When Ba<sub>2</sub>MnCu<sub>2</sub> (space group P-3m1, No. 164) is calculated with r2SCAN+rVV10, the net magnetic moment is 0.90 μB per atom.

We ran r2SCANh on MoZn<sub>4</sub>In<sub>7</sub>Sn<sub>4</sub>P<sub>15</sub>Cl (space group P1, No. 1) and found that its net magnetic moment is 0.00 μB per atom.

We ran r2SCAN+rVV10 on Bi<sub>3</sub>InS<sub>6</sub> (space group Ia-3, No. 206) and found that its net magnetic moment is 0.00 μB per atom.

When Fe<sub>2</sub>Pt<sub>3</sub>Al (space group C2/m, No. 12) is calculated with r²SCAN, the net magnetic moment is 1.16 μB per atom.

When CdIn<sub>2</sub>GeN<sub>4</sub> (space group I-4, No. 82) is calculated with r2SCAN+rVV10, the net magnetic moment is 0.00 μB per atom.

When KInTe2 (space group I-42d) is calculated with r2SCAN+rVV10, the net magnetic moment is 0.00 μB per atom.

We ran r²SCAN on Sc16Hf15WN32 (space group R-3m) and found that its net magnetic moment is 0.00 μB per atom.

When Na<sub>4</sub>SiO<sub>4</sub> (space group P-42<sub>1</sub>c, No. 114) is calculated with r²SCAN, the net magnetic moment is 0.00 μB per atom.

We ran r²SCAN on NdMgSi2 (space group I41/amd) (remark: 4f moments left out) and found that its net magnetic moment is 0.00 μB per atom.

We ran r²SCAN on NdYB<sub>2</sub>N<sub>4</sub> (space group P1, No. 1) (remark: 4f moments left out) and found that its net magnetic moment is 0.00 μB per atom.

When Sc<sub>2</sub>Hf<sub>4</sub>Ta<sub>2</sub>C<sub>7</sub> (space group P-3m1, No. 164) is calculated with r²SCAN, the net magnetic moment is 0.00 μB per atom.

We ran r2SCAN+rVV10 on W<sub>2</sub>Te<sub>2</sub>SeS (space group P2<sub>1</sub>, No. 4) and found that its net magnetic moment is 0.00 μB per atom.

We ran r2SCAN+rVV10 on CaTe (space group F-43m, No. 216) and found that its net magnetic moment is 0.00 μB per atom.

When ZnIn2Se4 (space group I-4) is calculated with r2SCAN+rVV10, the net magnetic moment is 0.00 μB per atom.

When CaSn<sub>2</sub>N<sub>2</sub> (space group R-3m, No. 166) is calculated with r2SCAN+rVV10, the net magnetic moment is 0.00 μB per atom.

When Cd<sub>4</sub>TiO<sub>2</sub>F<sub>8</sub> (space group P4/nmm, No. 129) is calculated with HSE06+D3, the net magnetic moment is 0.00 μB per atom.

We ran HSE on BaPb2F6 (space group I4/mmm) and found that its net magnetic moment is 0.00 μB per atom.

When BaNd<sub>2</sub>PdO<sub>5</sub> (space group P4/mbm, No. 127) is calculated with r2SCAN+rVV10 (remark: 4f moments left out), the net magnetic moment is 0.00 μB per atom.

When CaC2-III (space group C2/m) is calculated with r²SCAN, the net magnetic moment is 0.00 μB per atom.

We ran r2SCAN+rVV10 on rhombohedral SrRbCl3 (space group No. 148) and found that its net magnetic moment is 0.00 μB per atom.

We ran r2SCAN+rVV10 on MgZn<sub>2</sub>SnPN<sub>5</sub> (space group P2<sub>1</sub>, No. 4) and found that its net magnetic moment is 0.00 μB per atom.

When CuCrO<sub>4</sub> (space group Imma, No. 74) is calculated with r2SCAN+U+rVV10, the net magnetic moment is 0.00 μB per atom.

We ran r²SCAN on TaMn6Si6 (space group P6/mmm) and found that its net magnetic moment is 0.00 μB per atom.

When Al(IO<sub>3</sub>)<sub>3</sub> (space group P6<sub>3</sub>, No. 173) is calculated with r²SCAN, the net magnetic moment is 0.00 μB per atom.

We ran r²SCAN on KNa<sub>7</sub>Ba<sub>4</sub>Mg<sub>4</sub>(PO<sub>4</sub>)<sub>8</sub> (space group P1, No. 1) and found that its net magnetic moment is 0.00 μB per atom.

When RaAg<sub>2</sub>GeS<sub>4</sub> (space group I-42m, No. 121) is calculated with HSE, the net magnetic moment is 0.00 μB per atom.

When Ba<sub>3</sub>Rh<sub>2</sub>O<sub>9</sub> (space group P6<sub>3</sub>/mmc, No. 194) is calculated with r²SCAN, the net magnetic moment is 0.00 μB per atom.

We ran r²SCAN on Li<sub>5</sub>Mg<sub>2</sub>Cd<sub>2</sub>ZnTe<sub>5</sub>Br<sub>5</sub> (space group Pmn2<sub>1</sub>, No. 31) and found that its net magnetic moment is 0.00 μB per atom.

When Y<sub>3</sub>Be<sub>2</sub>P<sub>4</sub>N<sub>11</sub> (space group P4bm, No. 100) is calculated with PBE0, the net magnetic moment is 0.00 μB per atom.

When Mg<sub>2</sub>GeO<sub>4</sub> (space group Imma, No. 74) is calculated with r2SCAN+rVV10, the net magnetic moment is 0.00 μB per atom.

We ran r²SCAN on Pt<sub>2</sub>Nb<sub>14</sub>N<sub>13</sub> (space group R-3m, No. 166) and found that its net magnetic moment is 0.00 μB per atom.

When ZnSBr<sub>2</sub> (space group P2, No. 3) is calculated with r²SCAN, the net magnetic moment is 0.00 μB per atom.